DFT results

Task: estimate the DD-RSH-CAM + a hydrogenic model with r2SCAN's band mass result for Br on Te's site in BiSbTe3 (space group P2/m) (an ordered alloy, on the 1e site with 2 Sb + 4 Bi neighbours at a mean 3.23 Å) (remark: an unsure finite-size correction; spin-orbit coupling matters here, and is left out; this method missed its lab check).
Answer: transition level above valence band (+1/0) 0.47 eV and transition level below conduction band (+1/0) 0.00 eV

Q: What does HSE06 ΔSCF on r2SCAN+rVV10 geometries give for a surface Hf atom (bonded to 6 O, and to N of the adsorbate; 0.9 Å below the adsorbate-free surface's top heavy atom) beside the adsorbed product of the step O-H* + O-Hf(C5H5)(NMe2)2* → (O)2Hf(C5H5)(NMe2)* + HNMe2 (earlier: HfCp(NMe2)3 binds at O-H and loses NMe2 as HNMe2) on surface-hydroxylated m-HfO2(001) (7.6 OH_br/nm²) (adsorbate coverage of 0.95 per nm²) (remark: its lab check passed, but had no case like this; its calibration, in a metal, may not carry over; the product may have lower forms; less sure for a transition metal in a compound)?
A: The core-level Hf 4f7/2 binding energy (from the vacuum level of the adsorbate-free surface, calibrated to one measured line) is 21.34 eV.

Task: estimate the r2SCAN on r2SCAN+rVV10 geometries result for the reaction Si-O + H2 → Si-H + H-O of one molecule with one Si-O bond in amorphous SiOₓ with x = 1.75 (modelled as Si40O70) (at one 1.65 Å bond picked for a low transition state, with the attacked Si bonded to 2 O and 2 Si, and the leaving O to 2 Si at an angle of 146° to the bond) (remark: the same calculation in r2SCAN+rVV10 missed its lab check on reaction energies; the glass is a bond-switching model).
Answer: reaction energy (from the free gas and the empty glass, negative if favourable) 1.27 eV

Task: estimate the r2SCAN ΔSCF on r2SCAN+rVV10 geometries result for a Si atom (in C6H14NSi; bonded to N, and to 3 Pt of the surface) of reacted SiH3(NiPr2) (split into C6H14NSi (on Pt) and 3 × H (on Pt)) on bare Pt(111) (coverage 0.94 per nm²) (remark: its lab check passed, but had no case like this; other products may be lower).
Answer: core-level Si 2p3/2 binding energy (from the Fermi level, calibrated to one measured line) 99.74 eV

Task: estimate the r2SCAN+rVV10 result for the reaction Zr-O + NH3 → Zr-NH2 + H-O of one molecule with one Zr-O bond in amorphous phase of ZrSiO4 (one scissile bond of 1.98 Å selected for a low-lying transition state, with 6 O around the target Zr and 2 Zr around the leaving O, whose other bond is at 103° to it) (remark: barely checked against measurements; a learned potential made the glass; other bonds change too; probably about 0.2 eV too low, to judge by coupled cluster on molecules; the search is unsure in glasses with a metal; the attacked bond doesn't fully break).
Answer: transition-state energy (relative to the free gas and the empty glass) 0.04 eV and activation barrier (from the molecule's lowest state beside the bond) 1.28 eV

Q: What does r2SCAN+rVV10//rev-vdW-DF2 give for the reaction N2H4* → 2 NH2* on Ru(10-15) precovered with 1.2 chd per nm² (1.69 nm² cell, chd: 1,3-cyclohexadiene) (remark: not checked against measurements)?
A: The reaction energy (each species adsorbed separately) is -2.66 eV.

Q: What does r2SCAN+rVV10//rev-vdW-DF2 give for SiH3SiHSiH3(ads) → SiH3SiH(ads) + SiH3(ads) on NiSi(010) (Ni–Si termination, axis order b < a < c) (remark: not checked against measurements; the surface itself rearranges; an adsorbate has partly split; a pose with a barely broken bond is lower)?
A: The reaction energy (each species adsorbed separately) is -0.55 eV.

Q: What does PBEsol give for Ga on Ag sites at the Σ9 (221)[1-10] STGB in fcc Ag (80-site bicrystal (narrowest width 5.8 Å, GBs 14 Å apart) with one Ga per 0.51 nm² of GB, stretched normal to the GB plane at 0 K with the lateral cell vectors frozen) (remark: not checked against measurements; the boundary with Ga gave way in part first, so it may depend much on the loading steps; the clean boundary gave way in part first, so it may depend much on the loading steps; too small to tell from the scatter between runs)?
A: The change in the ideal tensile strength from the clean boundary's is -6.8 %.

Task: estimate the HSE06 ΔSCF on r2SCAN+rVV10 geometries result for a surface N atom (bonded to 3 Ga, and to Mg of the adsorbate; 0.1 Å above the adsorbate-free surface's top heavy atom) beside intact adsorbed MgCp2 on clean GaN(10-10) surface (adsorbate coverage of 1.01 per nm²) (remark: its lab check passed, but had no case like this; partly dissociated, with a bond stretched by over 18%).
Answer: core-level N 1s binding energy (from the vacuum level of the adsorbate-free surface, calibrated to one measured line) 401.63 eV and core-level N 1s binding-energy shift (relative to the substrate's own line) -0.16 eV

Task: estimate the ωB97M-V//ωB97X-D3(BJ) result for the protonolysis reaction Hf(OH)Cl3(g) + H2O(g) → Hf(OH)2Cl2(g) + HCl(g) (remark: this method missed its lab check on activation energies; the saddle lies below the separated products).
Answer: activation enthalpy at 298 K (from separated reactants, singlet path) 14.3 kJ/mol

Task: estimate the HSE06 result for Pca2₁ ZrO2 with Ba on 3.12% and Mo on 3.12% of the cation sites (cell and ions relaxed to zero stress, single Zr30BaMoO64 SQS cell).
Answer: mean static permittivity (at fixed strain) 29.2, static permittivity along the long axis a (at fixed strain) 22.2, static permittivity along b (at fixed strain) 33.2 and static permittivity along the polar axis c (at fixed strain) 32.1

Task: estimate the r2SCAN+rVV10//rev-vdW-DF2 result for CH2 adsorbed on Co/Si-terminated CoSi2(110) (remark: the same calculation in rev-vdW-DF2 missed its lab check).
Answer: formation energy (against CH4(g) and H2(g)) 0.34 eV